compound & space group & theory & formation energy [eV per atom] \\
\hline
C$_{14}$H$_{10}$O$_{2}$ & P$\bar{1}$ & r2SCAN+rVV10 & -0.13 \\
Zn$_{3}$Au$_{2}$Cu & Cmmm & DFT (r2SCAN) & -0.18 \\
PbGe$_{2}$I$_{6}$ & R$\bar{3}$m & r2SCAN+rVV10 & -0.44 \\
In$_{3}$RhY$_{8}$ & P6$_{3}$mc & DFT (r2SCAN) & -0.57 \\